amorphous Al$_{2}$O$_{3}$/amorphous SiO$_{2}$ heterostructure, Al atom (bonded to 3 O at 1.77 to 1.78 Å and 1 Si at 2.39 Å; 1.6 Å from the defect's centre; 2.0 Å into the amorphous Al2O3 from the interface) at an O vacancy (charge 0; 0.6 Å into the amorphous Al2O3 from the interface) in a stack by hybrid DFT (HSE06) (remark: one small model of the interface) → aluminum partial atomic charge (IAO scheme, ground state) 0.99 e